ScZr4Fe5In5 in R3m was studied in PBE, where its energy of formation equals 0.12 eV/atom.
Within PBEsol, monoclinic Sn5Zn2O7 in C2/m, no. 12 is found to have an energy of formation of -1.12 eV/atom.
HfTiSe4 in R-3m was studied in MACE-MPA-0 (machine-learned potential), where its energy of formation equals -0.91 eV/atom.
monoclinic TiPt3Si3Ge in Pm, no. 6 was studied in MACE-MPA-0 (machine-learned potential), where its energy of formation equals -0.61 eV/atom.